| Compound | Space group | System | Method | Result |
|---|---|---|---|---|
| C8H16N2O4 | P21 | - | r2SCAN+rVV10 | volume 8.3 Å³/atom |
| Sc6SbAs3P2 | #12 | - | HSE06 | calculated band gap 0.00 eV |
| ZnAuF6 | #148 | - | r2SCAN | largest spin moment within a sphere 0.41 μB |
| Na3YPu2S6 | #12 | - | r2SCAN | calculated band gap 0.68 eV |
| MgTiRhGa | #216 | - | r2SCAN + SOC | valence spin splitting 0.00 meV; valence spin splitting coefficient α 0.06 eV Å; conduction spin splitting 0.00 meV; conduction spin splitting coefficient α 0.06 eV Å |
| FeNiAs6 | #12 | - | r2SCAN | field gradient Vzz (Fe) -1.63 ×10²¹ V/m²; field gradient's asymmetry (Fe) 0.28; field gradient Vzz (Ni) -2.35 ×10²¹ V/m²; field gradient's asymmetry (Ni) 0.39; quadrupole coupling size (Ni) 9.20 MHz; highest NQR line (Ni) 4.71 MHz |
| Sr3NbO6 | #14 | - | r2SCAN | mean Bader charge (Sr) 1.61 e; mean Bader charge (Nb) 2.87 e; mean Bader charge (O) -1.28 e |
| Hf3MnAl3Ge2 | #189 | - | r2SCAN | states at the Fermi level per eV per atom of its element (Hf 5d) 0.59; states at the Fermi level per eV per atom of its element (Mn 3d) 0.71; states at the Fermi level per eV per atom of its element (Al 3p) 0.11; states at the Fermi level per eV per atom of its element (Ge 4s) 0.005; states at the Fermi level per eV per atom of its element (Ge 4p) 0.063 |
| CaNi3CuB | #191 | - | r2SCAN | formation energy -0.33 eV/atom |
| YReB4 | #55 | - | r2SCAN | mean Bader basin volume (Y) 12.6 Å³; mean Bader basin volume (Re) 14.8 Å³; mean Bader basin volume (B) 8.7 Å³ |
| Ac(OH)2Cl | #62 | - | HSE06 | calculated least direct gap 6.43 eV; calculated band gap with spin-orbit coupling 6.34 eV; calculated least direct gap with spin-orbit coupling 6.34 eV |
| Ce6NiBr10 | P-1 | - | r2SCAN+rVV10 | net magnetic moment 0.00 μB/atom |
| Zr2Pd2Al | #127 | - | r2SCAN | permittivity at 633 nm (ε1) 0.97; permittivity at 633 nm (ε2) 21 |
| ordered LaIn0.5Al0.5 | #44 | - | r2SCAN | states at the Fermi level per eV per atom of its element (La 5d) 0.47; states at the Fermi level per eV per atom of its element (La 4f) 0.067; states at the Fermi level per eV per atom of its element (In 5s) 0.025; states at the Fermi level per eV per atom of its element (In 5p) 0.22; states at the Fermi level per eV per atom of its element (Al 3p) 0.25 |
| FrCu3O2 | #164 | - | r2SCAN shifted to the HSE06 gap | refractive index at long wavelengths 2.05; electronic permittivity 4.21; refractive index at 589 nm 2.19; birefringence at long wavelengths 0.295; birefringence at 589 nm 0.414; onset of direct absorption at 1 per μm 2.75 eV |
| ScVP | Pnma | - | r2SCAN | formation energy -1.17 eV/atom |
| Rb2Te2 | #55 | - | r2SCAN+rVV10 | nearest neighbours (Te–Te) 2.83 Å; nearest neighbours (Rb–Rb) 3.54 Å |
| Nb4BC2 | #63 | - | r2SCAN | mean Bader charge (Nb) 1.33 e; mean Bader charge (B) -1.57 e; mean Bader charge (C) -1.88 e |
| Ru5Ir7 | Cm | 193Ir Mössbauer spectrum | r2SCAN | mean isomer shift against Ir metal 0.53 mm/s |
| La6RhZn | #139 | - | r2SCAN | states at the Fermi level 0.91 per eV per atom |
| LiBiNiF6 | #102 | - | r2SCAN+U | volume 13.1 Å³/atom |
| YGa6 | #125 | - | r2SCAN | permittivity at 633 nm (ε1) -1.5; permittivity at 633 nm (ε2) 37 |
| ordered PbTe0.25Se0.75 | #65 | - | r2SCAN+rVV10 | distance to the next valence band 0.03 eV |
| tetragonal Heusler Rh2MnSb | - | 121Sb Mössbauer spectrum | r2SCAN | isomer shift against InSb (Sb) 3.23 mm/s; quadrupole coupling (Sb) 1.75 mm/s; field gradient Vzz (Sb) -4.00 ×10²¹ V/m²; field gradient's asymmetry (Sb) 0.00 |